compound  symmetry  system  method  remark  result
ordered GeSe$_{0.75}$Te$_{0.25}$  P2$_{1}$/m  -  mBEEF  doubtful: it includes the strain energy of another functional's geometry  E$_{f}$ -0.06 eV atom⁻¹
GeN$_{8}$Si$_{4}$Sn  Pm  -  HSE06  -  calculated maximum bandgap in the neighbourhood of the Fermi energy 4.283 eV; calculated electronic gap between occupied and empty levels 4.283 eV
Sc8Bi3AsTe4  R-3m  -  BEEF-vdW  -  density of electronic states g(E) within roughly 0.4 eV on either side of the Fermi level 0.569 states/eV per atom
Pb$_{4}$Se$_{5}$Sn  C2/m  (110) face, film 8.1 angstroms in thickness  HSE06  -  mean nearest-neighbor separation 2.790 angstrom; slab thickness between the outermost nuclei 7.186 angstrom; shortest interatomic distance 2.666 angstrom
NbNi2Sn  Fm-3m  neutral Sn-on-Nb antisite, 32-atom cell  PBEsol  doubtful  density of electronic states g(E) within roughly 0.4 eV on either side of the Fermi level 0.641 states/eV per atom
MgY3Ag4  P4/mmm  Sc substituting for Y (site 3 of 3), 1 in 12  PBEsol  -  substitution energy 0.22 eV
AsPd$_{4}$Sn$_{3}$Sr$_{2}$  P$\bar{4}$m2  gold incorporated on the palladium sublattice (AuPd) (site 3 of 3), substitution level 1/16  MACE-MPA-0 (machine-learned potential)  -  substitution energy 0.46 eV
Al$_{4}$As$_{2}$GaSb$_{3}$  R3m  zinc incorporated on the gallium sublattice (ZnGa), doped with 14.3% zinc  HSE06  -  calculated maximum bandgap in the neighbourhood of the Fermi energy 0.802 eV; calculated electronic gap between occupied and empty levels 0.000 eV